DFT results

* short-circuited Mo(110)/Pca2_1-Hf0.5Zr0.5O2(001)/Mo(110) heterostructure, 8 cation planes thick, ordered alloy, bcc Mo strained to fit the film, abrupt single-domain model, polarization counted from cubic fluorite, with Zn in place of all the outermost cations and 1 O removed for each outermost cation at its top interface, polarized away from the top interface: RPBE on r²SCAN+rVV10 geometries (remark: not checked against measurements) out-of-plane electric field in the film (negative when opposite to the polarization) -5.6 MV/cm